Computed values

- (101)-twinned MnP-type NiSi with Si replaced by Co at the twin boundary, boundary loaded with 0.99 solute atoms per nm²: DFT (r2SCAN) (remark: a lower structure may exist) shortest Co–Si interatomic distance 2.32 Å, shortest Co–Ni interatomic distance 2.34 Å, Bader charge qB of the Co impurity 0.08 e, extra boundary-normal displacement of the grains compared with the clean boundary (positive = expansion) 0.01 Å, magnetic moment of the Co impurity 1.53 μ_B